First-principles data

formula & symmetry & theory & result \\
\hline
Ca2NbO4 & Cmmm, #65 & DFT-HSE06 & calculated band gap 0.82 eV \\
Lu2Fe3Si & P63/mmc, #194 & DFT-PBE & volume per atom 15.3 A^3/atom \\
K2AgVSe4 & Fddd, #70 & DFT-HSE06 & calculated band gap 1.92 eV \\
FeNiB & Fmmm, #69 & DFT-r2SCAN & volume per atom 8.9 A^3/atom \\
TiFeCo4Si2 & R-3m, #166 & DFT-r2SCAN & max. atomic moment 3.07 μB; magnetisation μ0M 1.03 T; magnitude of the spin polarization at the Fermi level 100 %; FM stabilisation energy against the most favourable competing order 53.7 meV per magnetic atom \\
Ru2Be2Si & I4/mmm, #139 & DFT-r2SCAN & formation energy per atom -0.21 eV atom⁻¹ \\
BaFeNiAs2 & I-4m2, #119 & DFT-r2SCAN & theoretical density 6.48 g/cc; E_hull (compound itself excluded from the hull) -3 meV per atom; E_coh per atom 4.14 eV atom⁻¹; N(EF) 0.60 per eV per atom \\
LiAg2InF6 & Fm-3m, #225 & DFT-r2SCAN & net spin moment 0.00 μB/atom \\
CsAuI2 & I-42m, #121 & r2SCAN+rVV10 & bulk modulus 11 GPa \\
Nb3Mn8Zn2Al3 & I4/mmm, #139 & DFT-r2SCAN & max. atomic moment 3.37 μB; magnetisation μ0M 1.10 T; magnitude of the spin polarization at the Fermi level 6 %; FM stabilisation energy against the most favourable competing order 104.8 meV per magnetic atom \\
AlSbO4 & P2/c, #13 & AFQMC on cohesion (against r2SCAN) & change in cohesive energy on going from DFT to auxiliary-field QMC -0.01 eV atom⁻¹ \\
Li2CuAlP2 & P-4m2, #115 & DFT-r2SCAN & net spin moment 0.00 μB/atom \\
A15 Nb3In & - & DFT-PBE & formation energy per atom 0.02 eV atom⁻¹ \\
LiNiPd2 & P4mm, #99 & DFT-r2SCAN & volume per atom 13.2 A^3/atom \\
LiSmS2 & R-3m, #166 & DFT-PBEsol & theoretical density 4.46 g/cc \\
LiScS2 & R-3m, #166 & r2SCAN+rVV10 & formation energy per atom -2.04 eV atom⁻¹ \\